DFT results

AlCpI2 adsorbed on Al-terminated NiAl(100)
functional: rev-vdW-DF2
remark: this method missed its lab check; an adsorbate's ring lies on the surface, and has nearly left its metal
E_ads (negative if bound): -3.48 eV
formation energy relative to Al(s), CH4(g), HI(g) and H2(g): 0.40 eV

HCOOH on the (111) surface of iridium precovered with 7.8 chlorine atoms per nm², supercell area of 1.03 nm²
functional: rev-vdW-DF2
remark: this method missed its lab check on clean surfaces; the search may have missed a lower arrangement of the layer
E_ads (negative if bound): -0.29 eV